{"compound": "tetragonal GdSeF", "space_group": "P4/nmm", "method": "DFT-r2SCAN", "ρ [g/cm^3]": 7.71, "energy above the convex hull of competing phases [meV/atom]": -5, "E_coh [eV atom⁻¹]": 5.63}
{"compound": "monoclinic Ag₃LiTe₂", "space_group": "P2₁", "method": "r2SCAN+rVV10", "V/N [Å3/atom]": 22.3}
{"compound": "tetragonal CuPtPd₂", "space_group": "P4/nmm", "method": "DFT-r2SCAN", "remark": "the magnetic order is undecided", "net magnetization [Bohr magnetons per atom]": 0.13}
{"compound": "trigonal ReWB₇", "space_group": "P3̄m1", "method": "DFT-r2SCAN", "V/N [Å3/atom]": 8.3}
{"compound": "tetragonal SnNi₂Y₂", "space_group": "P4/mbm", "system": "no spin", "method": "DFT-r2SCAN", "ρ [g/cm^3]": 6.95, "E_coh [eV atom⁻¹]": 4.73, "density of states at the Fermi level [per eV per atom]": 0.52}
{"compound": "triclinic VCrO₃", "space_group": "P1", "method": "r2SCAN+rVV10", "largest atom-resolved magnetic moment [Bohr magnetons]": 2.34, "magnetization [T]": 0.00, "energy gain of the FM state over the most stable alternative spin configuration [meV per magnetic atom]": -53}
{"compound": "cubic sodium sulfide", "system": "start: r²SCAN", "method": "G0W0 from r2SCAN", "lowest direct QP gap from one-shot GW starting from r2SCAN [eV]": 4.73, "ΔEg (direct minus fundamental, G0W0 from r²SCAN) [eV]": 0.00}
{"compound": "rhombohedral PdKF₆", "space_group": "R3̄", "method": "DFT-r2SCAN", "ρ [g/cm^3]": 3.85, "energy above the convex hull of competing phases [meV/atom]": -14, "E_coh [eV atom⁻¹]": 3.06, "density of states at the Fermi level [per eV per atom]": 0.56}
{"compound": "tetragonal BiMgNa", "space_group": "P4/nmm", "method": "DFT-PBE", "net magnetization [Bohr magnetons per atom]": 0.00}
{"compound": "monoclinic CrScLa₂O₆", "space_group": "C2/c", "method": "a study of an altermagnet's splitting in HSE06 (with r2SCAN's k-mesh correction)", "remark": "from a coarse k-mesh", "HSE06-calculated average altermagnetic (AM) splitting of opposite-spin bands [eV]": 0.030}
{"compound": "hexagonal Zr₄AsTe₃", "space_group": "P6̄m2", "method": "DFT-r2SCAN", "V/N [Å3/atom]": 23.4}
{"compound": "monoclinic SeBrF", "space_group": "P2₁", "method": "r2SCAN+D4", "V/N [Å3/atom]": 25.5}
{"compound": "tetragonal rubidium peroxide", "space_group": "P4₂/mnm", "experiment": "Rb2O2 (Immm): density 3.65 g/cm³ (273 K)", "method": "DFT-r2SCAN", "ρ [g/cm^3]": 3.13, "energy above the convex hull of competing phases [meV/atom]": 32, "E_coh [eV atom⁻¹]": 2.89}
{"compound": "ZnCoTe2O6", "space_group": "P21", "method": "r2SCAN+U", "net magnetization [Bohr magnetons per atom]": 0.00}
{"compound": "NaEuPt2Tl", "space_group": "Cc", "method": "DFT-r2SCAN", "ρ [g/cm^3]": 11.14, "energy above the convex hull of competing phases [meV/atom]": 92, "E_coh [eV atom⁻¹]": 3.95, "density of states at the Fermi level [per eV per atom]": 0.62}
{"compound": "Rb3CuC4", "space_group": "R-3m", "method": "DFT-r2SCAN", "V/N [Å3/atom]": 26.8}
{"compound": "tetragonal Al₃AuLa", "space_group": "I4mm", "method": "DFT-r2SCAN", "modulus of elasticity in shear [GPa]": 53.7, "Young's modulus (Y) [GPa]": 135}
{"compound": "orthorhombic magnesium ditelluride", "space_group": "Pnnm", "method": "DFT-r2SCAN", "ΔHf [eV atom⁻¹]": -0.67}
{"compound": "monoclinic Be₂CaAsP", "space_group": "P2/m", "method": "DFT-r2SCAN", "net magnetization [Bohr magnetons per atom]": 0.00}
{"compound": "tetragonal cobalt antimonate", "space_group": "P4₂/mnm", "method": "DFT-r2SCAN", "spin polarisation of the current along its most favourable direction [%]": 0.0, "largest altermagnetic splitting between spin-up and spin-down bands [eV]": 0.00, "average altermagnetic (AM) splitting of opposite-spin bands [eV]": 0.000, "altermagnetic (AM) stabilisation energy ΔE = min(E_non-AM) − min(EAM) [meV per magnetic atom]": -9.6}
{"compound": "monoclinic potassium cyanamide", "space_group": "C2/m", "method": "r2SCAN+rVV10", "ΔHf [eV atom⁻¹]": -0.63}
{"compound": "orthorhombic AlCuTi₂B₆", "space_group": "Pmmm", "system": "no spin", "method": "DFT-r2SCAN", "V/N [Å3/atom]": 8.9}
{"compound": "hexagonal InPdZr", "space_group": "P6̄2c", "method": "DFT-PBE", "net magnetization [Bohr magnetons per atom]": 0.00}
{"compound": "orthorhombic CrGaSr₂O₅", "space_group": "Ima2", "method": "r2SCAN+U", "ρ [g/cm^3]": 5.25, "energy above the convex hull of competing phases [meV/atom]": -5}
{"compound": "rhombohedral RbBrCl₂", "space_group": "R3̄m", "method": "DFT-HSE06", "calculated minimum vertical gap between the valence and conduction bands [eV]": 3.84}
{"compound": "tetragonal lithium orthothiostannate", "space_group": "I4₁/amd", "method": "DFT-r2SCAN", "ΔHf [eV atom⁻¹]": -1.13}
{"compound": "trigonal GeSO₇Te", "space_group": "P3", "method": "r2SCAN+rVV10", "net magnetization [Bohr magnetons per atom]": 0.00}
{"compound": "wurtzite beryllium oxide", "experiment": "band gap 10.59 eV (wurtzite)", "method": "an optimally tuned hybrid", "calculated band gap Eg [eV]": 11.44}
{"compound": "rhombohedral Na₂MnC₂O₆", "space_group": "R3̄m", "method": "r2SCAN+U", "net magnetization [Bohr magnetons per atom]": 0.00}
{"compound": "orthorhombic lutetium oxychloride", "space_group": "Pmmn", "method": "G0W0 with spin-orbit coupling", "calculated band gap Eg [eV]": 7.15}
{"compound": "tetragonal Tl₃Ni₂Lu₁₂", "space_group": "I4/mmm", "method": "DFT-r2SCAN", "net magnetization [Bohr magnetons per atom]": 0.00}
{"compound": "tetragonal LaLiO₂", "space_group": "I4₁/amd", "method": "r2SCAN+rVV10", "energy above the convex hull of competing phases [meV/atom]": 163}